Nb3CrO8 [Immm] by SevenNet-l3i5 (machine-learned potential) => softest optical mode frequency at q = 0 (negative if unstable) 82.57 cm-1
AlBNP [P-6m2] by PET-MAD-S 1.6+D3(BJ) (machine-learned potential) => softest optical mode frequency at q = 0 (negative if unstable) 48.14 cm-1
FeNiO2 [P3m1] by SevenNet-0 (machine-learned potential) => softest optical mode frequency at q = 0 (negative if unstable) -100.2 cm-1
C15 LaAl2, at 1.5 GPa by PET-OMAD-S (machine-learned potential) => softest optical mode frequency at q = 0 (negative if unstable) 86.48 cm-1
FeCo2Ni [C2/m] by EAM (force field) => softest optical mode frequency at q = 0 (negative if unstable) 12.06 cm-1
AlB2-type NbB2, -1.2% biaxial strain in the (0001) plane by PET-OMAD-S (machine-learned potential) => softest optical mode frequency at q = 0 (negative if unstable) 400.5 cm-1
zincblende HgTe, +2.4% uniaxial strain along [001], other dimensions held by revPBE+D3(BJ) => softest optical mode frequency at q = 0 (negative if unstable) 108.4 cm-1
Ge9Si [R3m] by DFT (LDA) => softest optical mode frequency at q = 0 (negative if unstable) 48.50 cm-1
In2GaAlAs4 [P-4m2], on the lattice of In2GaAlSb4 by SevenNet-l3i5 (machine-learned potential) => softest optical mode frequency at q = 0 (negative if unstable) 47.41 cm-1
InGaAlSb3 [Imm2], +2% biaxial strain in the (100) plane by PET-OMat-S (machine-learned potential) => softest optical mode frequency at q = 0 (negative if unstable) 44.07 cm-1
2H-CuGaO2 [P63/mmc] by MACE-MPA-0 (machine-learned potential) => softest optical mode frequency at q = 0 (negative if unstable) 46.87 cm-1
Sb2SeTe2, sheet, +3% biaxial strain in its plane by DFT-PBE => softest optical mode frequency at q = 0 (negative if unstable) 39.76 cm-1